Calculated properties

| formula | case | functional | remark | result |
|---|---|---|---|---|
| Ni(111) (clean surface) | ordered monolayer of the thiol C12H26S (R-SH → RS* + ½ H2, R = dodecyl), 5.5 molecules per nm², 2 per cell | BEEF-vdW on rev-vdW-DF2 geometries | not checked against measurements; not fully relaxed | energy change per molecule on reaction of the gas with the uncoated surface (negative if energy is released) -1.90 eV |
| pristine (110) surface of rutile TiO2 | ordered monolayer of the carboxylic acid C7H5F9O2 (R-COOH → RCOO* + H*, R = 1H,1H,2H,2H-perfluorohexyl, H* on a surface anion), 2.61 molecules per nm², 1 per cell | optB88-vdW on rev-vdW-DF2 geometries | not checked against measurements; sensitive to the slab's thickness | energy change per molecule on reaction of the gas with the uncoated surface (negative if energy is released) -2.61 eV |
| Pt(111) (clean surface) | ordered monolayer of the alkyne C12H5F17 (R-C≡CH → RCC* + ½ H2, R = 1H,1H,2H,2H-perfluorodecyl), 3 molecules per nm², 1 per cell | BEEF-vdW on rev-vdW-DF2 geometries | not checked against measurements | energy change per molecule on reaction of the gas with the uncoated surface (negative if energy is released) -1.64 eV; bare-surface work function Φ0 5.92 eV |
| clean MgO(100) surface | ordered monolayer of the alcohol C4H10O (R-OH → RO* + H*, R = butyl, H* on a surface anion), 3.79 molecules per nm², 1 per cell | optB88-vdW on rev-vdW-DF2 geometries | not checked against measurements; protons moved, so the layer isn't quite the equation's product | energy change per molecule on reaction of the gas with the uncoated surface (negative if energy is released) -1.17 eV |
| clean GaN(10-10) surface | ordered monolayer of the phosphonic acid C8H19O3P (R-PO(OH)2 → RPO3H* + H*, R = octyl, H* on a surface anion), 3.04 molecules per nm², 1 per cell | rev-vdW-DF2 | not checked against measurements; protons moved, so the layer isn't quite the equation's product | energy change per molecule on reaction of the gas with the uncoated surface (negative if energy is released) -5.69 eV; areal reaction energy ΔE/A (uncoated surface and gas as reference, ΔE < 0 favorable) -17.3 eV/nm² |
| bare wurtzite ZnO(10-10) | ordered monolayer of the carboxylic acid C13H26O2 (R-COOH → RCOO* + H*, R = dodecyl, H* on a surface anion), 2.98 molecules per nm², 1 per cell | optB88-vdW on rev-vdW-DF2 geometries | not checked against measurements | energy change per molecule on reaction of the gas with the uncoated surface (negative if energy is released) -3.72 eV |
| bare Ir(111) | ordered monolayer of the carboxylic acid C12H25NO2 (R-COOH → RCOO* + ½ H2, R = 11-aminoundecyl), 3.93 molecules per nm², 1 per cell | r2SCAN+rVV10 on rev-vdW-DF2 geometries | not checked against measurements; a thicker slab probably binds a little more strongly | energy change per molecule on reaction of the gas with the uncoated surface (negative if energy is released) -1.86 eV |
| clean NiAl(110) surface | ordered monolayer of the carboxylic acid C11H5F17O2 (R-COOH → RCOO* + ½ H2, R = 1H,1H,2H,2H-perfluorodecyl), 3.46 molecules per nm², 2 per cell | BEEF-vdW on rev-vdW-DF2 geometries | not checked against measurements | energy change per molecule on reaction of the gas with the uncoated surface (negative if energy is released) -2.21 eV; bare-surface work function Φ0 4.91 eV |
| bare Al(111) | ordered monolayer of the sulfonic acid C4H10O3S (R-SO3H → RSO3* + ½ H2, R = butyl), 4.15 molecules per nm², 2 per cell | rev-vdW-DF2 | not checked against measurements; a thicker slab binds a little more weakly | energy change per molecule on reaction of the gas with the uncoated surface (negative if energy is released) -2.42 eV; areal reaction energy ΔE/A (uncoated surface and gas as reference, ΔE < 0 favorable) -10.0 eV/nm² |